Crystal	System	Functional	Remark	Band position (harmonic approximation) [cm-1]
α-cristobalite SiO2(101) with 2.4 OSiMe3 and 2.4 OH per nm²	band of the Si-O stretch of OH bonded to Si (one mode per cell) at the reacting site after the step O-H* + HfCl4 → O-HfCl3* + HCl, 1.6 nm² cell	DFT-PBEsol	such values missed their lab check in r2SCAN+rVV10; one of several forms of this termination; the product may have lower forms	945